Simulation summary

At the LDA level, trigonal TiVS2 in P312, no. 149 (remark: doubtful: it includes the strain energy of another functional's geometry) shows a ΔE relative to the P-31m configuration of -4.758 meV atom⁻¹.